Ge2C3 (R3m), -0.75% biaxial strain in the (0001) plane | r²SCAN+rVV10 | a-axis lattice constant 2.851 angstrom | c 46.77 angstrom | volumetric mass density 5.486 g cm⁻³ | ⟨dNN⟩ 1.769 angstrom | smallest first-neighbour distance of germanium 1.853 angstrom | first-shell Ge bond distance (max.) 2.502 angstrom
PbNi3SnS2 (R-3m) | rSCAN | electronic DOS in a window of about ±0.2 eV centered on the Fermi energy 0.499 states/eV per atom
Hg3S2Se (C2) | MACE-MPA-0+D3(BJ) (machine-learned potential) | lowest optical phonon frequency at Γ (imaginary shown as negative) 30.61 cm-1
ZrVS2Se2 (Pm), +1% uniaxial strain along [001] | PBE+D3(BJ) | magnetic moment per atom 0.18 μB per atom
AuCdPb8 (C222) | MACE-MPA-0 (machine-learned potential) (remark: without LO-TO splitting) | maximum zone-center phonon frequency (no LO-TO splitting) 108 cm-1
AgPdCuBi (P3m1) | WC | electronic DOS in a window of about ±0.2 eV centered on the Fermi energy 0.375 states/eV per atom | mean Fermi speed 7.563 10⁵ m/s
HfZrMoN3 (P-3m1) | PET-OMat-S (machine-learned potential) | mean atomic volume 11.3 Å3/atom
Hf2ZrSnS8, atomically thin sheet, using the Hf2TiSnS8 cell parameters | DFT-PBEsol | calculated E_gap 0.75 eV
Ti5RuAlC3 (R3m) | DFT (LDA) | a-axis lattice constant 2.995 angstrom | c 46.69 angstrom | volumetric mass density 5.539 g cm⁻³ | ⟨dNN⟩ 2.205 angstrom | smallest first-neighbour distance of aluminum 2.832 angstrom | first-shell Al bond distance (max.) 2.995 angstrom
TiSe2O6 (P21/c), (100) in-plane biaxial strain of -1.5% | SevenNet-0 (machine-learned potential) (remark: without LO-TO splitting) | maximum zone-center phonon frequency (no LO-TO splitting) 852 cm-1
ordered Mn3Sn0.5Ge0.5 (P4/mmm), +1.5% strain along [100], no Poisson relaxation | SevenNet-l3i5 (machine-learned potential) (remark: not the ground state) | energy difference ΔE with respect to the unstrained lattice 1.684 meV atom⁻¹ | applied uniaxial stress (σ > 0 for tension) 2.582 GPa
HfZrGa (Ima2) | PET-OMAD-S (machine-learned potential) (remark: without LO-TO splitting) | maximum zone-center phonon frequency (no LO-TO splitting) 234 cm-1
cristobalite-like BPO4, (001) in-plane biaxial strain of -2% | DFT-PBE | relative change in the (001) interplanar spacing 1.115 %
face-centered cubic Au | DFT-PBE | electronic DOS in a window of about ±0.2 eV centered on the Fermi energy 0.281 states/eV per atom | mean Fermi speed 13.49 10⁵ m/s | shear modulus (VRH average) 21.07 GPa | isotropic Young's modulus in the Voigt–Reuss–Hill (VRH) scheme 59.97 GPa | single-crystal elastic constant C11 142.3 GPa | single-crystal elastic constant C12 124.1 GPa [measured: shear modulus = 28.5 GPa (fcc), Young's modulus = 80 GPa (fcc, 293 K), C11 = 186 GPa (fcc, single crystal, 298 K), C12 = 157 GPa (fcc, single crystal, 298 K)]
ScAl2BN4 (Pm) | PBE0 | calculated E_gap 5.06 eV
KSb2NbO6 (P4mm) | hybrid DFT (HSE06) | calculated lowest direct band-gap energy E_dir 2.142 eV